{"compound": "Au2ZnSnTe4", "space_group": "I-42m, no. 121", "method": "MACE-MPA-0 (machine-learned potential)", "elastic constant C44 [GPa]": 12.92}
{"compound": "Al4P2AsSb", "space_group": "P-42m, no. 111", "method": "GFN1-xTB (tight binding)", "elastic constant C44 [GPa]": 23.94, "Poisson's ratio from the Hill-averaged bulk and shear moduli": 0.327, "Vickers hardness (empirical model) [GPa]": 3.575, "vL (polycrystal) [km/s]": 5.190, "speed of sound (shear waves, polycrystal) [km/s]": 2.629, "Debye characteristic temperature from elastic data [K]": 312.1}
{"compound": "GaNbC2", "space_group": "P63mc, no. 186", "method": "PET-OMat-S+D3(BJ) (machine-learned potential)", "elastic constant C44 [GPa]": 34.81, "Poisson's ratio from the Hill-averaged bulk and shear moduli": 0.355, "vL (polycrystal) [km/s]": 6.212, "speed of sound (shear waves, polycrystal) [km/s]": 2.941, "Debye characteristic temperature from elastic data [K]": 413.7}
{"compound": "rock-salt TiN", "method": "r²SCAN", "elastic constant C44 [GPa]": 179.6, "Poisson's ratio from the Hill-averaged bulk and shear moduli": 0.222, "vL (polycrystal) [km/s]": 10.23, "speed of sound (shear waves, polycrystal) [km/s]": 6.116, "Debye characteristic temperature from elastic data [K]": 952.2, "experiment": "C44 = 163 GPa (cubic), Poisson's ratio = 0.25, longitudinal speed of sound = 9.4 km/s (Brillouin scattering), transverse speed of sound = 5.72 km/s (Brillouin scattering), Debye temperature = 636 K (B1, calorimetric, computed per mole of metal atoms only, low-temperature specific heat)"}